Simulation summary

r²SCAN with HSE06 band edges run on tetragonal TiPbO3 (#99), Mo_Pb center (remark: less sure for a partly filled d or f shell; the host's gap is unsure) finished: (4+/3+) transition level above the valence band = 0.97 eV, (4+/3+) transition level below the conduction band = 2.08 eV, (3+/2+) triple donor level above the valence band = 1.37 eV, (3+/2+) triple donor level below the conduction band = 1.69 eV
rev-vdW-DF2 run on Se substitutional at the W site of freestanding single-layer 2H-WSe2 (remark: such values missed their lab check) finished: (+/0) donor level above the valence band = -0.05 eV, (+/0) donor level below the conduction band = 1.65 eV, ε(+1/0) vs. vacuum = -5.37 eV, (0/-) acceptor level above the valence band = 1.13 eV, (0/-) acceptor level below the conduction band = 0.47 eV, ε(0/-1) vs. vacuum = -4.19 eV
hybrid DFT (HSE06) run on rhombohedral GeTe, Sn_Te center (remark: spin-orbit coupling matters here, and is left out; may be too deep; a charge may not be stable; this method missed its lab check) finished: (0/-) acceptor level above the valence band = 0.02 eV, (0/-) acceptor level below the conduction band = 0.71 eV, (-/2-) double acceptor level above the valence band = 0.02 eV, (-/2-) double acceptor level below the conduction band = 0.71 eV
DD-r²SCAN run on wurtzite GaN (P63mc), K on Ga's site, net spin 1 μB at charge +1 and 2 μB at charge 0 (remark: the spin is unsure; may be a broken-symmetry spin state) finished: (+/0) donor level above the valence band = 1.04 eV, (+/0) donor level below the conduction band = 2.65 eV
r²SCAN+rVV10+SOC run on Ru substitutional at the S site of freestanding single-layer 2H-WS2 (remark: such values missed their lab check) finished: (+/0) donor level above the valence band = -0.09 eV, (+/0) donor level below the conduction band = 1.80 eV, ε(+1/0) vs. vacuum = -5.81 eV, (0/-) acceptor level above the valence band = 1.68 eV, (0/-) acceptor level below the conduction band = 0.03 eV, ε(0/-1) vs. vacuum = -4.04 eV
r²SCAN+rVV10+SOC run on Sb on B's site beside a vacancy of N in free-standing monolayer h-BN (remark: such values missed their lab check) finished: (+/0) donor level above the valence band = 1.06 eV, ε(+1/0) vs. vacuum = -4.98 eV, (0/-) acceptor level above the valence band = 3.21 eV, ε(0/-1) vs. vacuum = -2.83 eV
r²SCAN+rVV10 with HSE06 band edges run on 2H-MoSe2 (#194), La_Mo center (remark: the carriers may be the host's own; not converged with the cell's size; less sure for a partly filled d or f shell; this method missed its lab check) finished: (0/-) acceptor level above the valence band = 0.43 eV, (0/-) acceptor level below the conduction band = 0.96 eV
hybrid DFT (HSE06) run on F on S's site in free-standing monolayer 2H-MoS2 (remark: such values missed their lab check) finished: (+/0) donor level above the valence band = 1.11 eV, (+/0) donor level below the conduction band = 1.11 eV, ε(+1/0) vs. vacuum = -5.26 eV, (0/-) acceptor level above the valence band = 2.26 eV, (0/-) acceptor level below the conduction band = -0.04 eV, ε(0/-1) vs. vacuum = -4.12 eV